Relaxed structures from a DFT study of an Al vacancy near the interface of pseudomorphic Al0.25Ga0.75N on GaN(0001)

They can include metastable forms and reference structures, such as a clean host or a free molecule. Learned potentials proposed many of the starting structures, and made any amorphous part.

A periodic cell (Al19Ga140N160, charge +3), relaxed in r2SCAN:
319
Lattice="12.7344 0 0 0 11.0283 0 0 0 25.7721" pbc="T T T"
N 6.366 7.348 0.637
N -0.001 1.834 0.71
N 3.185 1.832 0.663
N 6.366 1.833 0.708
N 9.547 1.832 0.663
N 1.589 4.589 0.71
N 4.776 4.595 0.698
N 7.956 4.595 0.698
N 11.143 4.589 0.71
N -0.001 7.348 0.662
N 3.189 7.348 0.693
N 9.543 7.348 0.693
N 1.594 10.102 0.705
N 4.775 10.102 0.709
N 7.957 10.102 0.709
N 11.138 10.102 0.705
Ga 3.182 3.666 1.348
Ga 9.55 3.666 1.348
Ga 1.586 6.432 1.346
Ga 4.781 6.433 1.347
Ga 7.951 6.434 1.347
Ga 11.146 6.432 1.346
Ga -0.001 9.18 1.349
Ga 1.596 0.917 1.35
Ga 4.768 0.92 1.355
Ga 7.964 0.92 1.355
Ga 11.136 0.917 1.35
Ga -0.001 3.67 1.363
Ga 6.366 3.674 1.356
Ga 3.179 9.182 1.36
Ga 6.366 9.175 1.35
Ga 9.552 9.183 1.361
N 1.593 0.919 3.295
N 4.773 0.918 3.296
N 7.959 0.918 3.296
N 11.139 0.919 3.295
N 3.184 3.674 3.292
N 6.366 3.676 3.296
N 9.548 3.674 3.292
N 12.733 3.676 3.304
N 1.59 6.435 3.291
N 4.777 6.434 3.289
N 7.954 6.434 3.289
N 11.141 6.435 3.291
N -0.001 9.188 3.294
N 3.183 9.188 3.299
N 6.366 9.185 3.292
N 9.549 9.188 3.299
Ga -0.001 1.836 3.942
Ga 3.182 1.838 3.945
Ga 6.366 1.838 3.942
Ga 9.55 1.838 3.945
Ga 1.592 4.596 3.94
Ga 4.774 4.596 3.94
Ga 7.958 4.596 3.94
Ga 11.14 4.596 3.94
Ga -0.001 7.352 3.942
Ga 3.183 7.35 3.941
Ga 6.366 7.351 3.946
Ga 9.549 7.35 3.941
Ga 1.59 10.109 3.941
Ga 4.775 10.108 3.942
Ga 7.957 10.108 3.942
Ga 11.143 10.109 3.941
N -0.001 1.841 5.893
N 3.183 1.842 5.894
N 6.366 1.842 5.892
N 9.55 1.842 5.894
N 1.591 4.599 5.891
N 4.774 4.599 5.891
N 7.958 4.599 5.891
N 11.141 4.599 5.891
N -0.001 7.355 5.893
N 3.183 7.354 5.892
N 6.366 7.355 5.894
N 9.549 7.354 5.892
N 1.591 10.112 5.892
N 4.775 10.112 5.892
N 7.957 10.112 5.892
N 11.142 10.112 5.892
Ga 1.59 0.922 6.53
Ga 4.774 0.923 6.53
Ga 7.958 0.923 6.53
Ga 11.142 0.922 6.53
Ga -0.001 3.68 6.53
Ga 3.182 3.681 6.53
Ga 6.366 3.681 6.53
Ga 9.55 3.681 6.53
Ga 1.591 6.437 6.531
Ga 4.774 6.436 6.532
Ga 7.958 6.436 6.532
Ga 11.141 6.437 6.531
Ga -0.001 9.193 6.531
Ga 3.182 9.193 6.53
Ga 6.366 9.194 6.532
Ga 9.55 9.193 6.53
N 1.59 0.925 8.487
N 4.774 0.926 8.487
N 7.958 0.926 8.487
N 11.141 0.924 8.487
N 3.183 3.685 8.488
N 6.366 3.684 8.49
N 9.549 3.685 8.488
N 12.733 3.684 8.49
N 1.591 6.441 8.489
N 4.774 6.441 8.489
N 7.958 6.441 8.489
N 11.141 6.441 8.489
N -0.001 9.196 8.489
N 3.182 9.196 8.49
N 6.366 9.198 8.489
N 9.55 9.196 8.49
Ga -0.001 1.844 9.116
Ga 3.181 1.846 9.114
Ga 6.366 1.845 9.116
Ga 9.551 1.846 9.114
Ga 1.591 4.604 9.119
Ga 4.773 4.604 9.118
Ga 7.959 4.604 9.118
Ga 11.141 4.604 9.119
Ga -0.001 7.359 9.119
Ga 3.182 7.358 9.12
Ga 6.366 7.359 9.116
Ga 9.55 7.358 9.12
Ga 1.589 10.116 9.119
Ga 4.773 10.117 9.116
Ga 7.959 10.117 9.116
Ga 11.143 10.116 9.119
N -0.001 1.845 11.081
N 6.366 1.848 11.082
N 3.181 1.851 11.076
N 9.552 1.851 11.076
N 1.593 4.609 11.085
N 4.773 4.609 11.086
N 7.96 4.609 11.086
N 11.139 4.609 11.085
N -0.001 7.361 11.083
N 3.184 7.359 11.088
N 6.366 7.364 11.082
N 9.549 7.359 11.088
N 1.589 10.118 11.085
N 4.773 10.122 11.082
N 7.959 10.122 11.082
N 11.143 10.118 11.085
Ga 1.591 0.929 11.705
Ga 4.771 0.933 11.7
Ga 7.962 0.933 11.7
Ga 11.141 0.929 11.705
Ga -0.001 3.686 11.694
Ga 3.182 3.687 11.706
Ga 6.366 3.688 11.695
Ga 9.55 3.687 11.706
Ga 1.59 6.445 11.713
Ga 4.777 6.446 11.708
Ga 7.956 6.446 11.708
Ga 11.142 6.446 11.713
Ga -0.001 9.198 11.711
Ga 3.182 9.199 11.699
Ga 6.366 9.205 11.695
Ga 9.55 9.199 11.699
N 1.622 0.947 13.678
N 11.11 0.946 13.678
N 4.742 0.953 13.674
N 7.991 0.953 13.674
N 3.186 3.659 13.684
N 6.366 3.694 13.662
N 9.546 3.659 13.684
N 12.733 3.688 13.654
N 1.565 6.467 13.694
N 4.813 6.47 13.696
N 7.919 6.47 13.696
N 11.167 6.467 13.694
N -0.001 9.165 13.686
N 3.185 9.196 13.669
N 6.366 9.182 13.671
N 9.546 9.196 13.669
Ga -0.001 1.849 14.273
Al 3.179 1.853 14.259
Ga 6.366 1.85 14.263
Al 9.553 1.853 14.26
Ga 1.588 4.607 14.276
Ga 4.775 4.611 14.275
Ga 7.957 4.61 14.275
Ga 11.144 4.607 14.276
Al -0.001 7.365 14.277
Ga 3.189 7.36 14.287
Al 6.366 7.395 14.25
Ga 9.543 7.361 14.287
Ga 1.59 10.121 14.279
Ga 4.774 10.13 14.263
Ga 7.958 10.131 14.263
Ga 11.142 10.12 14.279
N -0.001 1.881 16.243
N 3.179 1.861 16.165
N 6.366 1.891 16.232
N 9.553 1.861 16.165
N 1.559 4.591 16.249
N 11.173 4.591 16.249
N -0.001 7.357 16.188
N 6.366 7.444 16.189
N 4.743 10.122 16.247
N 7.99 10.123 16.247
N 4.815 4.609 16.274
N 7.917 4.609 16.274
N 3.221 7.382 16.299
N 9.512 7.382 16.298
N 1.631 10.092 16.254
N 11.102 10.092 16.254
Ga 1.594 0.93 16.826
Ga 11.138 0.931 16.826
Ga 4.763 0.959 16.82
Ga 7.97 0.959 16.82
Ga 3.175 3.687 16.821
Al 6.366 3.676 16.824
Ga 9.557 3.687 16.821
Al 12.733 3.682 16.831
Ga 1.592 6.44 16.838
Ga 11.14 6.441 16.838
Ga 4.848 6.462 16.801
Ga 7.885 6.462 16.802
Ga -0.001 9.194 16.837
Al 3.195 9.202 16.831
Al 9.537 9.202 16.831
Ga 6.366 9.277 16.856
N 6.366 3.639 18.726
N 12.733 3.687 18.732
N 3.26 9.191 18.733
N 9.472 9.191 18.733
N 1.624 0.936 18.79
N 11.108 0.937 18.79
N 4.738 0.955 18.785
N 7.994 0.955 18.785
N 3.182 3.649 18.793
N 9.55 3.65 18.793
N 1.607 6.463 18.811
N 11.125 6.464 18.811
N -0.001 9.154 18.802
N 5.158 6.458 18.918
N 7.576 6.46 18.917
Ga 4.889 10.115 19.326
Ga 7.843 10.115 19.326
Al 3.171 1.823 19.395
Ga 6.366 1.806 19.398
Al 9.561 1.824 19.394
Ga 12.733 1.843 19.4
Ga 4.79 4.445 19.439
Ga 7.942 4.446 19.439
Ga 1.581 4.593 19.413
Ga 11.151 4.594 19.413
Al -0.001 7.359 19.401
Ga 3.179 7.42 19.448
Ga 9.553 7.419 19.447
Ga 1.607 10.115 19.4
Ga 11.124 10.116 19.4
N 6.366 6.718 19.565
N 6.366 6.996 20.849
N 3.174 1.821 21.28
N 9.558 1.822 21.28
N -0.001 7.343 21.283
N 1.632 10.075 21.349
N 4.756 10.068 21.305
N 7.976 10.068 21.305
N 11.1 10.075 21.349
N -0.001 1.864 21.355
N 6.366 1.855 21.352
N 4.801 4.52 21.357
N 7.931 4.521 21.357
N 1.556 4.567 21.361
N 11.175 4.567 21.361
N 3.187 7.379 21.359
N 9.546 7.379 21.36
Ga 4.701 6.357 21.941
Ga 8.031 6.357 21.941
Ga 1.587 0.906 21.976
Ga 4.75 0.941 21.968
Ga 7.982 0.941 21.968
Ga 11.145 0.907 21.976
Ga 3.147 3.633 21.99
Al 6.366 3.638 21.998
Ga 9.585 3.634 21.99
Al 12.733 3.659 21.978
Ga 1.562 6.418 21.983
Ga 11.17 6.419 21.983
Ga -0.001 9.175 21.97
Al 3.182 9.187 21.969
Al 9.55 9.188 21.969
Ga 6.366 9.428 22.041
N 3.187 9.185 23.845
N 9.545 9.185 23.845
N 1.625 0.931 23.918
N 4.739 0.923 23.909
N 7.993 0.923 23.909
N 11.106 0.931 23.918
N 3.183 3.627 23.923
N 9.549 3.627 23.923
N 6.366 3.659 23.863
N 12.733 3.669 23.859
N 1.559 6.447 23.918
N 4.826 6.449 23.857
N 7.906 6.449 23.857
N 11.173 6.447 23.918
N -0.001 9.143 23.913
N 6.366 9.137 23.899
Ga -0.001 1.836 24.544
Ga 6.366 1.825 24.547
Ga 1.582 4.584 24.548
Ga 4.78 4.577 24.538
Ga 7.952 4.577 24.538
Ga 11.15 4.585 24.548
Al -0.001 7.349 24.549
Al 6.366 7.336 24.529
Ga 3.182 7.354 24.529
Ga 9.55 7.354 24.529
Ga 1.589 10.102 24.54
Ga 11.143 10.102 24.54
Al 3.178 1.827 24.551
Al 9.554 1.827 24.552
Ga 4.745 10.104 24.558
Ga 7.987 10.105 24.558

A periodic cell (Al19Ga140N160, charge +4, net moment 1 μB), relaxed in r2SCAN:
319
Lattice="12.7344 0 0 0 11.0283 0 0 0 25.7721" pbc="T T T"
N 6.353 7.354 0.636
N 3.171 1.837 0.676
N 6.355 1.841 0.718
N 9.535 1.84 0.672
N 12.719 1.841 0.719
N 1.575 4.594 0.723
N 4.763 4.598 0.71
N 7.942 4.605 0.695
N 11.129 4.596 0.718
N 3.171 7.353 0.712
N 9.526 7.352 0.694
N 12.715 7.354 0.674
N 1.578 10.109 0.721
N 4.762 10.108 0.719
N 7.945 10.108 0.714
N 11.124 10.109 0.716
Ga 9.535 3.675 1.35
Ga 4.768 6.439 1.349
Ga 7.935 6.44 1.348
Ga 1.582 0.923 1.358
Ga 4.757 0.926 1.361
Ga 7.952 0.926 1.359
Ga 11.124 0.924 1.356
Ga 3.169 3.671 1.356
Ga 6.355 3.681 1.359
Ga 12.72 3.676 1.37
Ga 1.57 6.437 1.355
Ga 11.129 6.438 1.351
Ga 3.166 9.19 1.367
Ga 6.354 9.18 1.351
Ga 9.538 9.187 1.362
Ga 12.719 9.185 1.358
N 1.584 0.923 3.302
N 4.765 0.922 3.302
N 7.951 0.921 3.301
N 11.13 0.923 3.301
N 3.176 3.678 3.3
N 6.359 3.681 3.3
N 9.538 3.679 3.295
N 12.723 3.679 3.31
N 1.58 6.438 3.3
N 4.77 6.439 3.293
N 7.945 6.438 3.292
N 11.131 6.438 3.296
N 3.175 9.193 3.306
N 6.358 9.188 3.294
N 9.54 9.19 3.302
N 12.724 9.191 3.302
Ga 3.174 1.842 3.947
Ga 6.358 1.842 3.943
Ga 9.541 1.843 3.946
Ga 12.724 1.84 3.945
Ga 1.583 4.599 3.943
Ga 4.766 4.6 3.941
Ga 7.949 4.6 3.942
Ga 11.13 4.6 3.942
Ga 3.175 7.354 3.942
Ga 6.357 7.355 3.948
Ga 9.539 7.353 3.943
Ga 12.723 7.355 3.945
Ga 1.581 10.113 3.944
Ga 4.768 10.112 3.943
Ga 7.949 10.111 3.942
Ga 11.132 10.112 3.943
N 3.181 1.843 5.895
N 6.364 1.844 5.893
N 9.548 1.844 5.894
N 12.732 1.842 5.894
N 1.59 4.599 5.892
N 4.774 4.601 5.892
N 7.956 4.601 5.893
N 11.138 4.6 5.894
N 3.182 7.355 5.892
N 6.365 7.356 5.896
N 9.546 7.355 5.894
N 12.731 7.355 5.894
N 1.589 10.113 5.893
N 4.774 10.113 5.893
N 7.956 10.112 5.893
N 11.139 10.113 5.893
Ga 1.591 0.923 6.531
Ga 4.775 0.923 6.53
Ga 7.957 0.923 6.528
Ga 11.142 0.923 6.529
Ga 0 3.68 6.53
Ga 3.183 3.681 6.53
Ga 6.367 3.681 6.532
Ga 9.549 3.682 6.532
Ga 1.592 6.437 6.53
Ga 4.774 6.437 6.533
Ga 7.958 6.437 6.535
Ga 11.141 6.437 6.532
Ga 0 9.194 6.53
Ga 3.183 9.194 6.53
Ga 6.366 9.194 6.533
Ga 9.55 9.193 6.532
N 1.595 0.924 8.484
N 4.777 0.925 8.484
N 7.961 0.925 8.482
N 11.146 0.925 8.482
N 0.004 3.682 8.486
N 3.186 3.683 8.484
N 6.37 3.683 8.49
N 9.552 3.684 8.488
N 1.596 6.438 8.483
N 4.779 6.439 8.488
N 7.962 6.439 8.492
N 11.145 6.44 8.488
N 0.004 9.196 8.483
N 3.186 9.195 8.485
N 6.369 9.194 8.488
N 9.554 9.194 8.489
Ga 0.003 1.843 9.115
Ga 3.185 1.845 9.114
Ga 6.368 1.842 9.114
Ga 9.553 1.842 9.11
Ga 1.596 4.603 9.118
Ga 4.775 4.601 9.116
Ga 7.961 4.602 9.121
Ga 11.146 4.601 9.113
Ga 0.006 7.359 9.113
Ga 3.185 7.358 9.115
Ga 6.369 7.358 9.119
Ga 9.554 7.356 9.12
Ga 1.594 10.116 9.117
Ga 4.775 10.116 9.115
Ga 7.96 10.117 9.112
Ga 11.149 10.116 9.112
N 0.01 1.842 11.074
N 3.19 1.848 11.072
N 6.373 1.843 11.075
N 9.56 1.844 11.068
N 1.605 4.606 11.08
N 4.779 4.604 11.079
N 7.967 4.605 11.095
N 11.152 4.602 11.076
N 0.015 7.359 11.072
N 3.193 7.357 11.076
N 6.377 7.359 11.087
N 9.56 7.355 11.092
N 1.6 10.116 11.077
N 4.781 10.118 11.075
N 7.965 10.121 11.073
N 11.158 10.118 11.072
Ga 1.603 0.925 11.702
Ga 4.778 0.927 11.7
Ga 7.968 0.931 11.697
Ga 11.154 0.928 11.698
Ga 0.014 3.681 11.689
Ga 3.191 3.681 11.707
Ga 6.365 3.678 11.688
Ga 9.567 3.676 11.691
Ga 1.605 6.442 11.708
Ga 4.779 6.439 11.699
Ga 7.966 6.443 11.704
Ga 11.166 6.438 11.692
Ga 0.013 9.196 11.702
Ga 3.191 9.194 11.696
Ga 6.373 9.206 11.693
Ga 9.563 9.208 11.677
N 0.017 3.684 13.647
N 9.57 9.212 13.639
N 1.637 0.943 13.672
N 4.752 0.946 13.669
N 11.128 0.946 13.668
N 8.001 0.951 13.667
N 9.572 3.643 13.669
N 3.199 3.653 13.682
N 6.365 3.679 13.656
N 1.587 6.46 13.684
N 4.816 6.457 13.676
N 7.944 6.461 13.733
N 11.206 6.456 13.671
N 0.017 9.161 13.673
N 3.195 9.188 13.657
N 6.377 9.178 13.664
Ga 7.971 4.558 14.217
Al 6.348 7.389 14.22
Ga 9.611 7.386 14.21
Ga 0.018 1.846 14.268
Al 3.193 1.847 14.262
Ga 6.372 1.833 14.27
Al 9.568 1.837 14.255
Ga 1.605 4.603 14.275
Ga 4.78 4.609 14.284
Ga 11.166 4.598 14.263
Al 0.033 7.364 14.263
Ga 3.204 7.357 14.293
Ga 1.608 10.117 14.274
Ga 4.777 10.124 14.268
Ga 7.972 10.127 14.258
Ga 11.169 10.125 14.265
N 9.565 1.848 16.161
N 0.016 1.883 16.236
N 3.194 1.852 16.165
N 6.377 1.878 16.242
N 1.574 4.588 16.246
N 11.188 4.585 16.239
N 0.035 7.359 16.172
N 6.378 7.389 16.164
N 9.592 7.404 16.244
N 1.644 10.092 16.245
N 4.75 10.101 16.23
N 8.016 10.106 16.221
N 11.134 10.099 16.236
N 4.824 4.606 16.279
N 7.94 4.573 16.256
N 3.242 7.378 16.294
Ga 7.982 6.45 16.387
Ga 1.608 0.926 16.826
Ga 4.77 0.926 16.825
Ga 7.979 0.932 16.823
Ga 11.16 0.931 16.813
Al 0.019 3.679 16.828
Ga 3.185 3.676 16.825
Al 6.364 3.668 16.819
Ga 9.584 3.668 16.808
Ga 1.622 6.438 16.838
Ga 11.194 6.434 16.806
Ga 0.023 9.195 16.828
Al 3.203 9.197 16.838
Ga 6.385 9.23 16.836
Al 9.568 9.222 16.804
Ga 4.851 6.453 16.866
N 0.002 3.689 18.73
N 6.346 3.651 18.726
N 3.192 9.186 18.742
N 9.563 9.224 18.711
N 6.372 9.391 18.727
N 1.619 0.939 18.792
N 4.713 0.959 18.794
N 8.018 0.97 18.796
N 11.132 0.952 18.782
N 3.17 3.645 18.796
N 9.571 3.647 18.786
N 11.213 6.449 18.783
N 1.614 6.454 18.809
N 0.01 9.152 18.799
N 4.946 6.473 18.978
Al 3.157 1.834 19.402
Ga 6.348 1.766 19.398
Al 9.588 1.812 19.398
Ga 0.015 1.857 19.405
Ga 1.581 4.597 19.418
Ga 11.171 4.591 19.421
Al 0.067 7.362 19.402
Ga 1.601 10.119 19.409
Ga 4.761 10.118 19.389
Ga 7.965 10.127 19.39
Ga 11.19 10.158 19.403
Ga 7.94 4.235 19.499
Ga 4.753 4.467 19.462
Ga 3.172 7.407 19.471
Ga 9.876 7.56 19.485
N 6.165 6.741 19.611
N 6.197 6.936 20.87
N 3.15 1.828 21.289
N 9.553 1.84 21.283
N 9.519 7.394 21.326
N 12.7 7.352 21.284
N 6.353 1.862 21.356
N 12.72 1.875 21.36
N 4.764 4.516 21.381
N 7.915 4.535 21.355
N 1.535 4.576 21.369
N 11.162 4.577 21.363
N 3.119 7.398 21.396
N 1.606 10.087 21.363
N 4.708 10.089 21.355
N 7.987 10.095 21.351
N 11.091 10.086 21.352
Ga 7.965 6.392 21.895
Ga 1.569 0.913 21.989
Ga 11.138 0.919 21.989
Ga 4.724 0.957 21.988
Ga 7.975 0.964 21.987
Ga 3.119 3.633 22.005
Al 6.326 3.644 22.011
Ga 9.581 3.646 22.009
Al 12.722 3.665 21.988
Ga 1.527 6.426 22.004
Ga 4.615 6.358 21.986
Ga 11.157 6.415 22.002
Al 3.145 9.196 22.006
Al 9.538 9.214 21.996
Ga 12.72 9.183 21.985
Ga 6.344 9.479 22.048
N 7.881 6.463 23.826
N 1.607 0.938 23.931
N 4.723 0.939 23.927
N 7.979 0.938 23.924
N 11.09 0.938 23.928
N 3.159 3.633 23.938
N 9.531 3.638 23.931
N 6.348 3.67 23.87
N 12.713 3.676 23.867
N 1.529 6.451 23.938
N 4.79 6.452 23.891
N 11.149 6.455 23.925
N 12.714 9.148 23.926
N 3.162 9.193 23.877
N 6.348 9.152 23.902
N 9.534 9.189 23.86
Ga 7.932 4.594 24.533
Al 6.341 7.347 24.523
Ga 9.523 7.358 24.531
Al 3.159 1.836 24.566
Ga 6.351 1.836 24.56
Al 9.539 1.837 24.563
Ga 12.718 1.843 24.554
Ga 1.562 4.59 24.561
Ga 4.756 4.583 24.552
Ga 11.134 4.591 24.559
Ga 3.152 7.362 24.552
Al 12.712 7.357 24.564
Ga 1.569 10.111 24.557
Ga 4.725 10.115 24.568
Ga 7.969 10.114 24.563
Ga 11.129 10.109 24.553

A periodic cell (Al19Ga140N160, charge +4, net moment 1 μB), relaxed in r2SCAN:
319
Lattice="12.7344 0 0 0 11.0283 0 0 0 25.7721" pbc="T T T"
N 6.361 7.369 0.638
N 3.178 1.855 0.676
N 6.363 1.86 0.722
N 9.545 1.858 0.673
N 12.728 1.857 0.717
N 1.585 4.611 0.719
N 4.771 4.613 0.72
N 7.951 4.622 0.697
N 11.138 4.611 0.717
N 3.178 7.369 0.722
N 9.536 7.368 0.697
N 12.727 7.369 0.674
N 1.587 10.125 0.722
N 4.771 10.124 0.714
N 7.952 10.125 0.711
N 11.135 10.126 0.72
Ga 1.59 0.939 1.364
Ga 4.765 0.94 1.363
Ga 7.961 0.94 1.363
Ga 11.132 0.94 1.363
Ga 3.174 3.684 1.367
Ga 6.367 3.696 1.373
Ga 9.543 3.69 1.358
Ga 12.728 3.69 1.374
Ga 1.576 6.45 1.367
Ga 4.779 6.456 1.36
Ga 7.944 6.457 1.356
Ga 11.138 6.453 1.357
Ga 3.177 9.21 1.376
Ga 6.362 9.198 1.357
Ga 9.544 9.205 1.366
Ga 12.728 9.2 1.365
N 1.589 0.932 3.304
N 4.771 0.931 3.303
N 7.957 0.93 3.302
N 11.136 0.932 3.303
N 3.181 3.686 3.304
N 6.365 3.69 3.307
N 9.543 3.688 3.298
N 12.729 3.688 3.31
N 1.585 6.446 3.304
N 4.775 6.447 3.298
N 7.95 6.447 3.295
N 11.136 6.447 3.298
N 3.18 9.202 3.31
N 6.363 9.197 3.296
N 9.545 9.2 3.303
N 12.729 9.2 3.304
Ga 6.364 1.849 3.947
Ga 12.73 1.848 3.949
Ga 1.588 4.606 3.95
Ga 4.772 4.608 3.949
Ga 7.956 4.609 3.949
Ga 11.136 4.608 3.946
Ga 3.18 7.362 3.948
Ga 9.545 7.363 3.947
Ga 1.586 10.121 3.949
Ga 4.774 10.12 3.948
Ga 7.954 10.119 3.946
Ga 11.138 10.121 3.947
Ga 3.18 1.848 3.952
Ga 9.546 1.851 3.95
Ga 6.364 7.364 3.953
Ga 12.728 7.363 3.951
N 3.182 1.843 5.898
N 6.365 1.845 5.896
N 9.548 1.845 5.898
N 12.732 1.843 5.896
N 1.59 4.601 5.896
N 4.774 4.602 5.897
N 7.957 4.603 5.898
N 11.138 4.602 5.896
N 3.183 7.357 5.896
N 6.366 7.358 5.9
N 9.546 7.357 5.896
N 12.73 7.357 5.898
N 1.589 10.115 5.896
N 4.775 10.114 5.896
N 7.956 10.114 5.896
N 11.139 10.115 5.896
Ga 1.589 0.924 6.53
Ga 4.774 0.924 6.53
Ga 7.956 0.924 6.529
Ga 11.14 0.924 6.53
Ga 3.181 3.681 6.53
Ga 6.365 3.682 6.533
Ga 9.548 3.682 6.532
Ga 12.732 3.681 6.529
Ga 1.59 6.438 6.529
Ga 4.773 6.439 6.533
Ga 7.957 6.439 6.535
Ga 11.139 6.439 6.532
Ga 3.181 9.196 6.53
Ga 6.365 9.196 6.533
Ga 9.548 9.195 6.532
Ga 12.732 9.197 6.529
N 1.591 0.919 8.486
N 4.775 0.918 8.486
N 7.958 0.918 8.486
N 11.142 0.919 8.486
N -0.001 3.676 8.487
N 3.183 3.675 8.486
N 6.368 3.676 8.494
N 9.548 3.676 8.491
N 1.592 6.434 8.485
N 4.776 6.434 8.492
N 7.958 6.434 8.496
N 11.139 6.435 8.491
N 0 9.192 8.486
N 3.183 9.191 8.488
N 6.367 9.189 8.492
N 9.55 9.189 8.494
Ga 0.001 1.836 9.11
Ga 3.183 1.836 9.109
Ga 6.366 1.833 9.111
Ga 9.55 1.835 9.108
Ga 1.593 4.595 9.108
Ga 4.771 4.594 9.109
Ga 7.96 4.595 9.116
Ga 11.143 4.595 9.108
Ga 0.001 7.354 9.106
Ga 3.181 7.353 9.111
Ga 6.366 7.352 9.115
Ga 9.55 7.352 9.117
Ga 1.591 10.11 9.112
Ga 4.774 10.11 9.111
Ga 7.957 10.111 9.111
Ga 11.146 10.11 9.111
N 0.003 1.83 11.075
N 3.187 1.829 11.072
N 6.367 1.824 11.08
N 9.552 1.829 11.073
N 1.596 4.591 11.073
N 4.771 4.589 11.077
N 7.962 4.592 11.095
N 11.144 4.59 11.076
N 0.003 7.349 11.069
N 3.183 7.348 11.077
N 6.369 7.346 11.092
N 9.55 7.346 11.097
N 1.593 10.105 11.078
N 4.778 10.105 11.077
N 7.958 10.107 11.08
N 11.148 10.106 11.078
Ga 1.595 0.913 11.696
Ga 4.772 0.91 11.7
Ga 7.962 0.914 11.699
Ga 11.147 0.915 11.694
Ga 0.006 3.668 11.681
Ga 3.179 3.663 11.692
Ga 6.359 3.662 11.672
Ga 9.561 3.662 11.684
Ga 1.591 6.427 11.691
Ga 4.767 6.424 11.686
Ga 7.958 6.429 11.696
Ga 11.155 6.426 11.684
Ga 0.005 9.184 11.695
Ga 3.185 9.188 11.688
Ga 6.366 9.192 11.691
Ga 9.554 9.197 11.68
N 0.004 3.667 13.643
N 6.359 3.651 13.641
N 1.626 0.926 13.671
N 4.746 0.916 13.683
N 7.992 0.922 13.683
N 11.12 0.929 13.671
N 3.182 3.623 13.668
N 9.564 3.621 13.668
N 1.562 6.439 13.666
N 4.795 6.434 13.668
N 7.931 6.439 13.74
N 11.187 6.439 13.668
N 0.007 9.146 13.672
N 3.193 9.185 13.656
N 6.369 9.152 13.676
N 9.554 9.198 13.655
Ga 7.961 4.531 14.201
Ga 4.765 4.574 14.246
Al 6.329 7.359 14.206
Ga 9.597 7.368 14.207
Ga 0.01 1.831 14.262
Al 3.184 1.822 14.257
Ga 6.363 1.813 14.264
Al 9.56 1.816 14.251
Ga 1.595 4.584 14.26
Ga 11.156 4.582 14.255
Al 0.014 7.347 14.25
Ga 3.172 7.346 14.253
Ga 1.598 10.104 14.267
Ga 4.78 10.096 14.283
Ga 7.955 10.1 14.274
Ga 11.161 10.11 14.261
N 3.194 1.813 16.167
N 9.554 1.822 16.164
N 0.009 1.867 16.235
N 6.369 1.855 16.244
N 7.932 4.541 16.242
N 1.567 4.566 16.235
N 4.806 4.551 16.221
N 11.177 4.57 16.236
N 0.003 7.345 16.161
N 6.345 7.335 16.163
N 3.18 7.381 16.228
N 1.637 10.08 16.243
N 11.12 10.084 16.238
N 9.566 7.387 16.251
N 4.782 10.052 16.291
N 7.98 10.066 16.277
Ga 7.965 6.412 16.364
Ga 1.6 0.91 16.825
Ga 4.773 0.899 16.827
Ga 7.965 0.916 16.814
Ga 11.156 0.917 16.812
Ga 3.178 3.645 16.815
Ga 9.575 3.649 16.797
Al 0.01 3.665 16.82
Al 6.35 3.653 16.8
Ga 1.59 6.421 16.812
Ga 4.758 6.403 16.771
Ga 11.171 6.419 16.802
Ga 0.014 9.179 16.817
Al 3.189 9.176 16.83
Al 9.565 9.201 16.813
Ga 6.389 9.129 16.855
N 6.346 3.656 18.713
N 12.73 3.683 18.723
N 4.557 6.298 18.699
N 3.193 9.182 18.739
N 9.571 9.229 18.722
N 1.624 0.93 18.794
N 4.748 0.895 18.804
N 7.995 0.951 18.794
N 11.129 0.951 18.783
N 3.172 3.604 18.789
N 9.568 3.638 18.777
N 1.55 6.438 18.786
N 11.184 6.449 18.781
N 0.01 9.149 18.792
N 6.414 9.03 18.968
Al 3.173 1.815 19.4
Ga 6.339 1.787 19.417
Al 9.59 1.817 19.398
Ga 0.02 1.857 19.403
Ga 4.751 4.533 19.41
Ga 1.587 4.581 19.395
Ga 11.171 4.59 19.416
Al 0.041 7.361 19.396
Ga 3.133 7.377 19.407
Ga 1.596 10.115 19.409
Ga 11.209 10.162 19.409
Ga 7.942 4.231 19.488
Ga 9.858 7.556 19.499
Ga 4.714 10.101 19.471
Ga 8.065 10.187 19.459
N 6.777 7.835 19.599
N 6.634 7.711 20.857
N 3.174 1.849 21.286
N 9.556 1.879 21.279
N 7.91 4.608 21.329
N 12.724 7.376 21.28
N 0.001 1.893 21.356
N 6.363 1.91 21.36
N 1.555 4.596 21.354
N 4.801 4.585 21.353
N 11.177 4.601 21.358
N 3.17 7.421 21.356
N 9.574 7.428 21.352
N 1.62 10.101 21.361
N 4.708 10.142 21.393
N 11.114 10.116 21.354
N 8.024 10.164 21.375
Ga 8.003 6.45 21.907
Ga 1.586 0.931 21.988
Ga 4.746 0.978 22.009
Ga 7.979 0.999 22.006
Ga 11.146 0.95 21.99
Ga 3.132 3.645 21.992
Al 0.002 3.684 21.983
Al 6.343 3.692 22.007
Ga 9.592 3.684 22.005
Ga 1.533 6.443 21.992
Ga 11.183 6.438 22.011
Ga 0.001 9.207 21.993
Al 3.162 9.223 22.012
Al 9.567 9.252 22.015
Ga 6.357 9.371 21.99
Ga 4.507 6.307 22.066
N 7.895 6.49 23.829
N 1.621 0.959 23.927
N 4.737 0.965 23.938
N 7.989 0.967 23.932
N 11.1 0.963 23.926
N 3.178 3.656 23.926
N 6.362 3.699 23.865
N 9.54 3.665 23.924
N 12.727 3.698 23.861
N 1.548 6.473 23.925
N 4.799 6.473 23.91
N 11.167 6.474 23.93
N 3.173 9.211 23.878
N 6.361 9.171 23.889
N 9.547 9.215 23.87
N 12.727 9.17 23.928
Ga 7.945 4.621 24.541
Al 6.361 7.382 24.531
Ga 9.541 7.384 24.541
Al 3.172 1.854 24.57
Ga 6.364 1.861 24.569
Al 9.549 1.861 24.568
Ga 12.73 1.864 24.556
Ga 1.575 4.609 24.562
Ga 4.774 4.586 24.576
Ga 11.148 4.61 24.563
Ga 3.15 7.397 24.578
Al 12.725 7.378 24.569
Ga 1.582 10.133 24.564
Ga 4.755 10.132 24.56
Ga 7.965 10.134 24.558
Ga 11.141 10.134 24.563
